* Au3Ag3Sn2 (P-6m2): PW91 (remark: doubtful) density of states N(E) averaged over approximately EF ± 0.2 eV 0.258 states/eV per atom
* GaSe (P63/mmc): DFT (PBE) density of states N(E) averaged over approximately EF ± 0.2 eV 0.302 states/eV per atom
* ordered AgGa1.5Al1.5 (P-4m2): WC density of states N(E) averaged over approximately EF ± 0.2 eV 0.352 states/eV per atom
* MoSn2Se6 (R-3), using the MoSn2S6 cell parameters: DFT-LDA density of states N(E) averaged over approximately EF ± 0.2 eV 0.406 states/eV per atom